Calculated properties

Ge(111) with a monolayer of H (one on each outermost Ge atom), etch step (*Ge)SiH3 + HCl(g) → *GeH + SiH3Cl(g) (HCl breaking the last Si-Ge back bond), lateral cell size: 1.25 nm² / r2SCAN+rVV10 / r(Ge–H) (newly formed bond, product) 1.54 Å
the reaction Mo(cyclo[CCHCHCHCH])* → Mo* + cyclo[CCHCHCHCH]* on Si-terminated Mo5Si3(110) / rev-vdW-DF2 (remark: a much lower path may exist; DFT didn't follow the whole path) / length of the breaking Mo-C bond in the transition state 4.39 Å / TS imaginary mode frequency with a frozen slab (absolute value) 52 1/cm / net Bader charge of the adsorbate at the transition state -0.96 e / zero-point vibrational energy correction to the forward reaction barrier -0.03 eV
Y₂O₃(111) (bixbyite, hydroxylated, bridging OH: 3.1 nm⁻²), surface O atom (bonded to H and 2 Y; donating an H bond to O; 0.1 Å above the adsorbate-free surface's top heavy atom) beside reacted acetylacetone (enol) (split into C5H7O2 (on Y) and H (on O)), adsorbate coverage of 0.52 per nm² / r2SCAN+rVV10 (remark: other products may be lower) / O-H bond distance 0.96 Å / shortest O–Y bond 2.31 Å / distance from O to its farthest bonded Y neighbor 2.34 Å / length of the hydrogen bond donated to oxygen, measured between H and the acceptor 1.96 Å
alpha-quartz silica (space group P3₂21), hafnium substitutional on silicon neighboring a sulfur substitutional on oxygen, charge -1, spin 1/2, about C1 symmetry, nucleus: O with 1 Si at 1.59 Å and 1 Hf at 1.94 Å, 1.94 Å from the atom with the most spin / r2SCAN on HSE06 geometries (remark: this charge is never the stable one) / ¹⁷O quadrupole coupling constant -2.68 MHz / integrated spin magnetization in the atom's Voronoi volume 0.016 electrons
initially bare tetragonal SrTiO3(001), TiO2-ended, after replacing 5.0 O per nm² by S, 1.21 nm² cell / r2SCAN+rVV10 (remark: a rebuilt layer, which a real surface needn't reach) / avg. Bader partial charge prior to modification, surface Sr binding 1 added S 1.62 e / Q_Bader (mean, after modification) of surface Sr bonded to 1 added S 1.60 e / average backbond length to O before the modification for surface Sr bound to 1 of the added S (intact backbonds only) 2.698 Å / mean bond distance from surface Sr carrying 1 added S to its back-bonded O neighbors, intact bonds, after modification 2.680 Å
SiHCl3 adsorbed on Si-terminated CoSi2(111) precovered with 3.4 acac per nm², 1.49 nm² cell, acac: acetylacetonate / r2SCAN+rVV10//rev-vdW-DF2 (remark: the same calculation in rev-vdW-DF2 missed its lab check on clean surfaces; the layer rearranges into a lower form than its reference; the layer has a lower arrangement that the search missed) / adsorption energy ΔE_ads (exothermic negative) -0.35 eV
otherwise uncovered (110) surface of GaAs, reaction H* + H* → H2(g) (recombinative desorption) at two bonded surface atoms (Ga-H and P-H), 1.35 nm² simulation cell / r2SCAN+rVV10 (remark: this method missed its lab check on barriers; a higher saddle may lie on the way) / E_a 1.70 eV / reverse activation energy from the adsorbed products 1.28 eV
Ni (nickel) (space group Fm-3m), rhodium replacing nickel at the pure edge (1/2)⟨110⟩ dislocation, dislocation with b = 1/2⟨110⟩ lying along ⟨112⟩ in the (111) slip plane, defect–image distance 8.7 Å along the line / RPBE / nearest-neighbor distance of Rh in the bulk 2.54 Å / q_Löwdin(Rh), bulk -0.14 e / Hirshfeld moment on the Rh atom in the bulk crystal 0.60 Bohr magnetons
zinc-blende SiGe (space group F-43m), copper substitutional on silicon, ordered-alloy cell, N↑ − N↓ equivalent to 0 μB with defect charge -1 and 1 μB with defect charge -2 / DD-r2SCAN (remark: the spin is unsure; such values missed their lab check) / vertical optical emission energy, conduction band to defect, charge -1 before capture 0.34 eV / E_abs for electron photoemission to the conduction band from q = -2 (vertical) 0.49 eV / photon energy of vertical emission on hole capture at charge -2, if radiative 0.61 eV / vertical excitation energy from the VBM to the defect level, initial charge state -1 0.76 eV
TiC(001)/P4mm-PbZr₀.₅Ti₀.₅O₃(001)/TiC(001) capacitor under short-circuit boundary conditions, 16 cation planes thick, ending in (Zr,Ti)O2 below and PbO above, ordered alloy, rock-salt TiC strained to fit the film, abrupt single-domain model, polarized away from the top interface, at the interface that the polarization points toward / r2SCAN+rVV10 (remark: not checked against measurements; the electrode is strained by up to 7.7%) / surface density of contacts between the film's O and the electrode's Ti 12.6 per nm² / closest O(film)···Ti(electrode) contact 2.47 Å / average O(film)–Ti(electrode) bond length 2.49 Å / number of film–electrode Ti–Ti contacts per unit area 12.6 per nm² / nearest film titanium to electrode titanium distance 3.02 Å / average length of contacts between film Ti and electrode Ti atoms 3.02 Å
polar orthorhombic hafnium oxide (space group Pca2₁), carbon substitutional on oxygen, O site surrounded by 4 Hf atoms averaging 2.18 Å away, m_tot(q = +4) = 0 μB, m_tot(q = +3) = 1 μB, q = +4 not in its ground-state configuration / DD-r2SCAN (remark: it has rearranged away from the named sites; from an extrapolated curve; such barriers missed their lab check, and real ones can be far lower) / height of the crossing point above the initial-state minimum in the configuration coordinate diagram, electron capture at q = +4 1.56 eV
gas-phase oxidative addition RhCp(CO) + HBr → RhHCpBr(CO) / PBE0-D3(BJ)//ωB97X-D3(BJ) (remark: the same calculation in ωB97M-V missed its lab check on transition metals' reaction enthalpies) / ΔH of reaction at 298 K -186.5 kJ mol⁻¹
amorphous In-Ga-Zn oxide (In:Ga:Zn = 2:3:1), In atom (bonded to 5 O; to 6 O without the defect; 2.52 Å from the defect) at an O vacancy holding one H (charge +1; as H on metal; the missing O was bonded to 1 In and 2 Ga; nearest metals Ga at 1.6 Å, In at 2.5 Å, Ga at 2.8 Å, Ga at 2.8 Å and In at 3.2 Å) / r2SCAN (remark: such values missed their lab check, which had only other elements; a learned potential made the glass; includes a lasting rearrangement of the glass) / indium-115 quadrupolar coupling C_Q 335 MHz / η (EFG) 0.43
zinc-blende gallium phosphide (space group F-43m), tantalum substitutional on gallium, lowest formation energy configuration for each q / HSE06 (remark: the spin is unsure; not checked against measurements) / Fermi level above E_V at which the stable charge state changes between 0 and -1, for a hydrostatic volume change of -1.5% 2.176 eV / Fermi level above E_V at which the stable charge state changes between 0 and -1, for a hydrostatic volume change of +1.5% 2.195 eV / defect level (0/-1) above E_v with -2% biaxial strain in the (001) plane, in the energetically preferred orientation 2.023 eV / defect level E(0/-1) − E_v in the most stable orientation, uniaxially stressed along [110] to -1% strain 2.107 eV / defect level E(0/-1) − E_v in the most stable orientation, uniaxially stressed along [110] to +1% strain 2.139 eV
gaseous ZrH2Cl, name: chlorodihydridozirconium / G0W0@ωB97X-D3(BJ)//ωB97X-D3(BJ) (remark: not checked against measurements; a structure keeps a stray imaginary mode) / ionisation energy of occupied level 7, counted from the highest, degenerate levels grouped 37.7 eV / ionisation energy of occupied level 8, counted from the highest, degenerate levels grouped 38.4 eV
indium gallium oxide (amorphous, 1 In per 5 Ga), O atom (bonded to 3 Ga; 3.62 Å from the defect) at an O vacancy holding one H (charge -1; as H on metal; the missing O was bonded to 1 In and 2 Ga; nearest metals Ga at 1.7 Å, In at 1.9 Å, Ga at 2.1 Å, Ga at 3.1 Å and Ga at 3.6 Å) / HSE06 on r2SCAN geometries (remark: such values missed their lab check; a learned potential made the glass; metals trap two of the electrons, and in HSE06 such forms are almost never as stable as charge +1; the sign means little, as η is near 1) / ¹⁷O quadrupole coupling C_Q (eQV_zz/h) -5.51 MHz